Q: What does DFT-HSE06 give for ZrN [P6̄2m, No. 189]?
A: The calculated band gap is 0.00 eV.
In experiments on ZrN (phase not stated), the band gap is 0 eV (metallic, no gap).

Task: estimate the DFT-PBEsol result for HFeOSe [Pm, No. 6] (-1% biaxial strain in the (010) plane) (remark: doubtful).
Answer: spin polarisation near the Fermi level -17.81 %

Q: What does DFT-r2SCAN give for TiPtAl2 [P4/mmm]?
A: The calculated band gap is 0.00 eV.

Task: estimate the DFT-r2SCAN result for Ni₂GeSi [P2₁/m, No. 11] (+2% biaxial strain in the (001) plane, other dimensions held).
Answer: density of states within about 0.2 eV of the Fermi level 0.266 states/eV per atom, energy relative to the unstrained cell 11.60 meV/atom and mean in-plane stress, positive in tension 7.152 GPa

Task: estimate the DFT-PBEsol result for MoWCo₃ [Cc, No. 9].
Answer: density of states within about 0.2 eV of the Fermi level 0.940 states/eV per atom

Task: estimate the PET-OMat-S (machine-learned potential) result for CoPt6Ni5 [Immm].
Answer: lowest optical phonon at the zone centre (negative if imaginary) 82.69 cm⁻¹

Q: What does DFT-r2SCAN give for B2 MnPd [Pm-3m] (+1.2% biaxial strain in the (001) plane) (remark: not the ground state)?
A: The calculated band gap is 0.00 eV.
Experiment gives unstrained MnPd (P4/mmm) a band gap of 0 eV (metallic, no gap).

Task: estimate the optB86b-vdW result for Ca₃CoNb₂O₉ [P3̄m1, No. 164].
Answer: density of states within about 0.4 eV of the Fermi level 0.193 states/eV per atom, spin polarisation near the Fermi level 78.67 % and largest spin moment on one atom 0.928 μB

Q: What does DFT-r2SCAN give for Cd3Be2Se4Te [Imm2]?
A: The mean electron effective mass is 0.16 electron masses.

Task: estimate the rMS-RPBEl result for MnAuIn [I4mm, No. 107].
Answer: net magnetic moment 1.31 μB per atom

Task: estimate the PET-OMat-S (machine-learned potential) result for LuHBrI [P3m1] (remark: doubtful: it includes the strain energy of another functional's geometry).
Answer: energy relative to the P-3m1 order with 10% unlike pairs 0.684 meV/atom

Task: estimate the DFT (LDA) result for Hg₄Zn₂S₃Te₃ [P3m1, No. 156] (remark: doubtful: it includes the strain energy of another functional's geometry).
Answer: formation energy -0.31 eV per atom

Task: estimate the DFT-HSE06 result for double perovskite Sr₂AlNbO₆ (-1.5% biaxial strain in the (001) plane).
Answer: density 5.640 g/cm³, mean distance to the nearest neighbour 2.064 Å, shortest distance from O to its first shell of neighbours 1.875 Å, longest distance from O to its first shell of neighbours 1.983 Å and strain normal to the (001) plane 1.205 %

Q: What does DFT-HSE06 give for Rh2ZnNiBi8 [I4/mmm] (remark: without LO-TO splitting)?
A: The highest zone-center phonon frequency is 132 cm⁻¹.

Q: What does DFT-PBEsol give for Au₅ScS₄ [P1̄, No. 2] (on the lattice of Au5AsS4)?
A: The calculated band gap is 0.00 eV.

Q: What does TM give for Mg₂Hg₃S₂Te₃ [R3m, No. 160]?
A: The calculated band gap is 0.00 eV.

Q: What does MACE-MPA-0 (machine-learned potential) give for Mn₂Hg₂SeTe₃ [Cm, No. 8]?
A: The lowest optical phonon at the zone centre (negative if imaginary) is 19.59 cm⁻¹.

Q: What does DFT-r2SCAN give for CsTlCd2Sb2 [P-3m1] (remark: doubtful: it relaxed to a cell whose proportions differ from the given one's by over 8%)?
A: The formation energy is -0.31 eV per atom.

Task: estimate the DFT-r2SCAN result for Fe3Al [Fm-3m].
Answer: net magnetic moment 1.87 μB per atom
Experimentally, it has a saturation moment per atom of 1.3 μB.

Q: What does DFT-HSE06 give for Zr₂S₂SeTe [Cm, No. 8]?
A: The calculated band gap is 0.47 eV.

Task: estimate the vdW-DF-C09 result for Fe₇Ni [Cmmm, No. 65] (+1.2% biaxial strain in the (001) plane).
Answer: net magnetic moment 2.00 μB per atom

Q: What does rSCAN give for InBiSe₂ [R3m, No. 160] (+1% uniaxial strain along [1-100])?
A: The calculated smallest direct gap is 0.521 eV.

Q: What does DFT-PBEsol give for Cu2GeS3 [Cm]?
A: The density of states within about 0.4 eV of the Fermi level is 0.364 states/eV per atom.

Q: What does DFT-HSE06 give for MnNi2Al3 [P4/mmm] (remark: doubtful: the cell isn't fully relaxed)?
A: The volume is 12.8 Å³ per atom.